With r2SCAN+rVV10, we obtain for the Ge2O7Y2(001) surface (P2_1/m, monoclinic) a surface energy σ of 1.1 J m⁻².
Calculations on GePtTe (P2_13, cubic) with Slack's formula on r2SCAN+rVV10's elastic constants yield a lattice thermal conductivity at 300 K from the Slack model of 10.9 W/(m K).
With HSE06+D3, we obtain for Ag2GeS2Se (Cmc2_1, orthorhombic) a theoretical minimum direct energy gap of 1.59 eV, a theoretical E_g^SOC of 1.58 eV, a crystallographic density D_x of 5.27 g/cc and an E_hull (compound itself excluded from the hull) of 17 meV per atom.
With r²SCAN, we obtain for KP3Zn4 (R-3m, rhombohedral) an ion-clamped dielectric constant (r²SCAN) of 9.09.
Calculations on AlC2V3 (P6_3/mmc, hexagonal) with r²SCAN yield an elongation of the equilibrium morphology of 1.17, a flatness of the equilibrium crystal habit of 1, a percentage of total facet area from the dominant form in the equilibrium morphology of 41 %, a weighted surface energy γ̄ (Wulff shape) of 2.39 J m⁻², a formation energy at a particle size of 5 nm of -0.399 eV atom⁻¹ and a Wadell sphericity of the Wulff polyhedron of 0.92.
With HSE06, we obtain for NdS6Tm3 (P2_1/m, monoclinic) (remark: 4f levels left out) a theoretical bandgap of 1.8 eV.
With r²SCAN, we obtain for COTi4 (I-4m2, tetragonal) a G-modulus of 103 GPa and a Young's modulus of 258 GPa.
Calculations on In2Rh2Th (Cmc2_1, orthorhombic) with r²SCAN yield a formation enthalpy of -0.7 eV atom⁻¹.
Calculations on BaCd8Hg15Mg8S32 (I-4, tetragonal) with HSEsol yield a magnetization M of 0.0 μB/atom.
Calculations on the Ir3MoTi4(116) surface (I4/mmm, tetragonal) with r²SCAN yield a surface energy σ of 2.6 J m⁻².
With r2SCAN+rVV10, we obtain for the O24Pb23Sn(001) surface (Amm2, orthorhombic) a surface energy σ of 0.2 J m⁻².
With the study of doping limits (r2SCAN, against HSE06's band edges), we obtain for AlNOZn (Pmc2_1, orthorhombic) an E_F − E_V at the p-type doping limit of 1.58 eV.